Calculated properties

crystal  method  largest atom-resolved magnetic moment [μ_B]  magnetization [T]  absolute value of the spin polarization at EF [%]  energy gain of the FM state over the most stable alternative spin configuration [meV per magnetic atom]
cubic perovskite LiEuH3  r2SCAN meta-GGA  6.76  1.58  100  26